Computed values

Within a mean-field microkinetic model on RPBE//rev-vdW-DF2 (worse than guessing on published processes), thermal ALD of TaN on N-terminated ε-TaN(10-11) from TaI5, then NH3, then H2 (doses: 10 Pa for 2 s then 100 Pa for 10 s then 100 Pa for 10 s, with 5 s purges) (remark: this model missed its lab check; the model lacks some of a nitride's states, so a lack of growth may be false; self-limited growth; the amount may depend on the film's assumed reach) is found to have a net N growth per cycle at 400 °C of 0.26 atoms/nm² and a net Ta growth per cycle at 400 °C of 0.26 atoms/nm².